Q: What does r2SCAN on r2SCAN+rVV10 geometries give for a surface O atom (bonded to 3 Zr, and to Mo of the adsorbate; 1.1 Å below the adsorbate-free surface's top heavy atom) beside the adsorbed product of the step O-H* + MoO2Cl2 → O-MoO2Cl* + HCl on hydroxyl-covered monoclinic ZrO$_{2}$($\bar{1}$11) with a bridging OH density of 4.5 × 10¹⁴ cm⁻² (coverage 0.75 per nm²) (remark: the product may have lower forms)?
A: The Bader charge of O (ground state) is -1.30 e and the Bader charge of O (with the core hole, counting its charge) is -0.83 e.

Task: estimate the r2SCAN on r2SCAN+rVV10 geometries result for a surface O atom (bonded to H and Al, and to Ti of the adsorbate; 0.3 Å below the adsorbate-free surface's top heavy atom) beside intact adsorbed TiCl4 on amorphous Al$_{2}$O$_{3}$ bearing 7.2 OH groups per square nanometer (coverage 0.90 per nm²) (remark: one small patch, and a learned potential made the glass; the surface is metastable, as it has a lower form).
Answer: Bader charge of O (ground state) -1.41 e and Bader charge of O (with the core hole, counting its charge) -0.88 e

Task: estimate the r2SCAN result for S on O's site next to interstitial Na in alpha-quartz SiO2 (P3221) (charge -1).
Answer: Bader charge of O (one atom 4.5 Å from the defect's centre) -1.64 e, Bader charge of Si (one atom 4.6 Å from the defect's centre) 3.25 e, Bader charge of O (one atom 4.8 Å from the defect's centre) -1.64 e, Bader charge of O (one atom 4.9 Å from the defect's centre) -1.62 e and Bader charge of O (one atom 6.1 Å from the defect's centre) -1.62 e

Task: estimate the r2SCAN result for O-site N adjacent to O-site C in monoclinic gallium oxide (charge +3, on the O site with 3 Ga at 1.84 to 1.94 Å).
Answer: Bader charge of O (mean over 2 atoms 4.2 Å from the defect's centre) -1.29 e and Bader charge of Ga (one atom 4.6 Å from the defect's centre) 1.96 e